Computed values

* MgCl2(10-14), ligand transfer Cl* + Si(CH3)3(NMe2) → NMe2* + SiCl(CH3)3, which hands NMe2 to a top Mg atom (originally bonded to 5 Cl), in-plane supercell area: 1.56 nm2: r2SCAN+rVV10 r(N-Mg) at the TS, bond formed 2.02 angstrom, r(Si-Cl) at the TS, bond formed 2.29 angstrom, r(Si-N) at the TS, bond broken 2.85 angstrom, Cl-Mg distance at the transition state, a bond that the reaction breaks, shorter of two 2.54 angstrom, Cl-Mg interatomic distance at the saddle point, longer of two bonds the reaction breaks 2.64 angstrom, lower bound on ν‡, the imaginary frequency at the saddle point 94 cm^-1